First-principles data

Ni(CH2CHCH2)2 on the mixed aluminum/nickel-terminated NiAl (110) surface by optB88-vdW//rev-vdW-DF2 (remark: the same calculation in rev-vdW-DF2 missed its lab check on binding energies) → harmonic free energy of adsorption at 10 Pa and 200 °C 0.34 eV, harmonic free energy of adsorption at 10 Pa and 300 °C 0.62 eV, harmonic free energy of adsorption at 10 Pa and 400 °C 0.90 eV
ScBr3* on ScSi(010) (Sc/Si termination, cell with c < a < b) by r²SCAN+rVV10//rev-vdW-DF2 (remark: the same calculation in rev-vdW-DF2 missed its lab check on binding energies; the program warned about an electronic state) → harmonic free energy of adsorption at 10 Pa and 200 °C -2.88 eV, harmonic free energy of adsorption at 10 Pa and 300 °C -2.60 eV, harmonic free energy of adsorption at 10 Pa and 400 °C -2.33 eV
Al(N(CH3)2)2Cp adsorbed on Al-terminated Al3Ta(110) by r²SCAN+rVV10//rev-vdW-DF2 (remark: the same calculation in rev-vdW-DF2 missed its lab check on binding energies) → harmonic free energy of adsorption at 10 Pa and 200 °C -1.52 eV, harmonic free energy of adsorption at 10 Pa and 300 °C -1.17 eV, harmonic free energy of adsorption at 10 Pa and 400 °C -0.83 eV
Ta((CH3)3CN)(N(CH3)2)3 adsorbed on Si-terminated TaSi2(10-12) by optB88-vdW//rev-vdW-DF2 (remark: the same calculation in rev-vdW-DF2 missed its lab check on binding energies) → harmonic free energy of adsorption at 10 Pa and 200 °C -0.53 eV, harmonic free energy of adsorption at 10 Pa and 300 °C -0.16 eV, harmonic free energy of adsorption at 10 Pa and 400 °C 0.20 eV